InGaZnO4 (amorphous, quench rate = 270 K/ps), O atom (bonded to 3 In and 1 Zn; 2.85 Å from the defect) at interstitial H (charge +1; as a hydroxyl; nearest metals In at 2.4 Å, In at 2.6 Å, Zn at 2.8 Å, Zn at 2.8 Å and Ga at 2.8 Å) | LAK on r²SCAN geometries (remark: such values missed their lab check; a learned potential made the glass) | C_Q(¹⁷O): 3.49 MHz